Computed values

At the PBEsol level, Sc3RhNi2 in P4/mmm shows a density of states within about 0.2 eV of the Fermi level of 0.578 states/eV per atom, a Drude plasma energy (mean over directions) of 5.389 eV, a Drude plasma energy (in the basal plane) of 5.102 eV, a Drude plasma energy (along c) of 5.920 eV, a resistivity times mean free path, ρλ (mean over directions) of 9.679 10⁻¹⁶ Ω m² and a resistivity times mean free path, ρλ (in the basal plane) of 10.27 10⁻¹⁶ Ω m².
According to HSE06, Ga3PSb2 in I-4m2 (external pressure of 1.5 GPa) has a computed band gap of 0.96 eV.
At the LDA level, CsZnSb in R3m shows a volume of 35.4 Å³/atom.
According to B3LYP, CaMnS2O8 in C2/m has a bulk modulus of 55 GPa.